Simulation summary

compound, space group, case, method, remark, result, measured
BaZnPF, #129, "F monovacancy, Δμ at the growth limit of lowest defect ΔHf", r2SCAN with HSE06 band edges, -, formation energy at the VBM for charge state +1 -0.65 eV; formation energy at the VBM for charge state 0 0.56 eV, -
zinc blende cadmium telluride, -, "interstitial N (N_{i}) diffusion, q = +1, unpaired electrons: 2", RPA+ on r2SCAN's orbitals, this method missed its lab check, migration energy barrier for 3D percolation 0.97 eV, -
Pd2Ag, #139, "(101) slab, terminated by Pd over Ag", r2SCAN, -, half the trace of the surface stress tensor (tensile positive) 1.6 N/m, -
Ba4Zr3TiO12, #123, -, r2SCAN, -, first-neighbor distance r(Ti–O) 1.93 Å; first-neighbor distance r(Zr–O) 2.08 Å; first-neighbor distance r(Ba–O) 2.84 Å, -
Cr2ZrTaO8, #65, -, r2SCAN, -, first-neighbor distance r(Cr–O) 1.95 Å; first-neighbor distance r(Ta–O) 1.97 Å; first-neighbor distance r(Zr–O) 2.07 Å, -
Mg6Se5S, #12, "S-on-Se antisite, Wyckoff site 4g, x = 0, y = 0.33, z = 0, growth conditions minimizing the defect's E_form", r2SCAN with HSE06 band edges, -, defect formation energy at mid-gap 0.05 eV, -
CoTeO4, P2/m, -, r2SCAN+U+rVV10, -, energy above hull (E_hull) 154 meV atom⁻¹; mass density 5.78 g/cm3; ΔEf with SOC -1.091 eV per atom, -
SrBeF4 (strontium fluoroberyllate), #14, "(001) slab, terminated by F over F, Sr and BeF", r2SCAN, -, filled surface-state position with respect to the VB maximum 0.32 eV; depth of empty surface states below the conduction band minimum 0.34 eV; half the trace of the surface stress tensor (tensile positive) 0.9 N/m, -
antifluorite Mg2Sn, Fm-3m, "B on Sn's site, in the growth that favours it most", r2SCAN with HSE06 band edges, -, defect formation energy at mid-gap 1.67 eV, -
A15 Zr3Sn, #223, "(100) slab, terminated by a half-occupied layer of Zr over Zr2Sn", r2SCAN, -, work function φ 3.6 eV, -
rutile titania, -, "interstitial Mn (Mn_{i}) diffusion, q = +3, unpaired electrons: 4", CCSD(T) embedded in RPA+, this method missed its lab check, ΔEm ([0 0 1] direction) 0.57 eV, -
Zn2GaPN4, #82, "Al atom occupying a Zn lattice site, site 2a: 0 0 0", HSE06, -, donor level (0/1+) above Ev 3.84 eV; donor level (0/1+) below Ec 0.04 eV, -
La2ScAlO6, P21/c, Sc vacancy, DD-RSH-CAM, -, transition level (1+/3+) above Ev 1.28 eV; transition level (1+/3+) below Ec 5.65 eV; transition level (3-/1+) above Ev 1.98 eV; transition level (3-/1+) below Ec 4.95 eV, -
monoclinic hafnia, -, In atom occupying a Hf lattice site next to a Nb atom occupying a Hf lattice site, HSE06, -, donor level (0/1+) above Ev 0.38 eV; donor level (0/1+) below Ec 5.31 eV; acceptor level (1-/0) above Ev 4.00 eV; acceptor level (1-/0) below Ec 1.69 eV; double acceptor level (2-/1-) above Ev 4.81 eV; double acceptor level (2-/1-) below Ec 0.88 eV, -
SrHfO3 (strontium hafnate), #62, "Cl atom occupying an O lattice site, growth environment most conducive to this defect, lattice site 4c (0.48, 0.25, 0.57)", r2SCAN with HSE06 band edges, -, formation energy at the VBM for charge state +1 -2.23 eV; formation energy at the VBM for charge state 0 3.62 eV; formation energy at the VBM for charge state -1 10.10 eV, -
keatite (SiO2), P43212, "(101) surface, ending in SiO over O, from the bulk band edges", r2SCAN, -, ionization potential (IP) 8.8 eV, SiO2 (amorphous): ionisation energy = 9.4 eV
L12 TiPt3, Pm-3m, "(100) surface, ending in half a plane of Pt over TiPt", r2SCAN, -, γ_surf 2.3 J m⁻², -
NbMo4, #12, "(110) slab, terminated by Mo over Mo and Nb", r2SCAN, -, Δz of surface Mo (positive away from the slab center) -0.20 Å, -
Ca2AuSb, Fm-3m, O on Sb's site, r2SCAN+rVV10 with HSE06 band edges, -, acceptor level (1-/0) above Ev 0.00 eV; acceptor level (1-/0) below Ec 0.36 eV, -
C2H4LiO5P, #14, "(001) slab, terminated by H over LiO, from the bulk band edges", r2SCAN+rVV10, -, electron affinity (EA) 1.5 eV, -
TiMoN2, #123, -, r2SCAN, -, first-neighbor distance r(Mo–N) 2.14 Å; first-neighbor distance r(Ti–N) 2.14 Å, -
wurtzite InN, P63mc, Zr on In's site, r2SCAN with HSE06 band edges, "further charges may be stable; Its formation energy is below zero at every Fermi level, so either the crystal takes up this defect in bulk, or a competing phase that would limit it isn't listed", donor level (0/1+) above Ev 0.67 eV; donor level (0/1+) below Ec 0.00 eV, -
BaBi2O6, #70, "(111) slab, terminated by O over O, Ba and O", r2SCAN, -, γ_surf 0.9 J m⁻², -
CaSc2TiO6, #146, "F atom occupying an O lattice site, Wyckoff position 9b at (0.08, 0.71, 0.28)", r2SCAN with HSE06 band edges, further charges may be stable, emission FWHM at 300 K for hole capture in charge state 0 0.70 eV, -